Computed values

We ran r²SCAN+rVV10 on Cs2SiTeSeS (space group C2/m) and found that its VB1–VB2 splitting is 0.13 eV. When Hg3ZrS2F6 (space group P-3m1) is calculated with r2SCAN, the VB1–VB2 splitting is 0.08 eV. When SrMg2P2 (space group P-3m1) is calculated with r2SCAN, the VB1–VB2 splitting is 0.00 eV. When Cs6Cl5F (space group C2/m) is calculated with r²SCAN+rVV10, the VB1–VB2 splitting is 0.00 eV.